Computed values

compound  system  method  result
gaseous SiH3(NSi2H6)  name: trisilylamine (TSA)  ωB97M-V//ωB97X-D3(BJ)  energy change of the cation on relaxation from the neutral geometry -0.53 eV
gaseous Ge(CH2Ph)Cl3  name: (benzyl)trichlorogermane  ωB97M-V//ωB97X-D3(BJ)  energy change of the cation on relaxation from the neutral geometry -0.26 eV
gaseous Ir(acac)(C2H4)  name: (acetylacetonato)(ethylene)iridium  ωB97M-V//ωB97X-D3(BJ)  energy change of the cation on relaxation from the neutral geometry -0.10 eV; negative-ion energy change on relaxing from the neutral's geometry -0.58 eV
gaseous ScOCl  name: chlorooxoscandium  ωB97M-V//ωB97X-D3(BJ)  energy change of the cation on relaxation from the neutral geometry -0.63 eV; negative-ion energy change on relaxing from the neutral's geometry -0.10 eV